When Nb-doped SnO₂ (P42/mnm, 3.12% of Sn sites substituted, 8.6×10²⁰ cm⁻³) (without spin-orbit coupling, periodic arrangement of neutral dopant atoms, undoped bulk r2SCAN cell dimensions) is calculated with LAK on r²SCAN geometries (remark: not checked against measurements; dopant states pin the Fermi level, so the carrier count is an estimate), the spin magnetic moment per dopant atom is 0.83 Bohr magnetons, the local magnetic moment of Nb is 0.62 Bohr magnetons and the magnetic moment on the neighbours of Nb is -0.05 Bohr magnetons.
When an interstitial H atom in wurtzite GaN in P6₃mc (charge 0, spin 1/2, about C3v symmetry, nucleus: N with 4 Ga at 1.94 to 1.98 Å and 1 H at 2.14 Å, 2.14 Å from the atom with the most spin, mean of 3 alike) is calculated with PBEsol on HSE06 geometries (remark: this charge is never the stable one), the ¹⁴N isotropic hyperfine coupling constant is 18.3 MHz, the ¹⁴N anisotropic hyperfine constant b (A∥ = a + 2b) is 3.10 MHz, the e²Qq/h (¹⁴N) is 0.21 MHz and the atomic spin population (Voronoi partitioning) is 0.062 electrons.
When a slab model of the tetragonal Hf₀.₅Zr₀.₅O₂ (112) surface (P42/nmc, free-standing, 8 cation layers) (indexed on a 3.6 × 3.6 × 5.2 Å cell, Hf and Zr in alternate planes, with 1 × (3 O replaced by 2 N) on each face per 37 Å² cell) is calculated with r²SCAN+rVV10 (remark: not checked against measurements; it may have no barrier to the lower form; only metastable), the interlayer spacing between cation layers 1 and 2 (numbered from the surface with the higher vacuum level) is 1.411 Å, the interlayer spacing between cation layers 2 and 3 (numbered from the surface with the higher vacuum level) is 1.975 Å, the interlayer spacing between cation layers 3 and 4 (numbered from the surface with the higher vacuum level) is 1.797 Å, the interlayer spacing between cation layers 4 and 5 (numbered from the surface with the higher vacuum level) is 1.835 Å, the interlayer spacing between cation layers 5 and 6 (numbered from the surface with the higher vacuum level) is 1.792 Å and the interlayer spacing between cation layers 6 and 7 (numbered from the surface with the higher vacuum level) is 1.955 Å.
We ran HSE06 + a hydrogenic model with r²SCAN's band mass on Ga on the Ge site in alpha-GeTe (remark: spin-orbit coupling matters here, and is left out; this method missed its lab check) and found that its (-/0) level relative to the valence band maximum is 0.00 eV and its (-/0) level's depth below the conduction band minimum is 0.73 eV.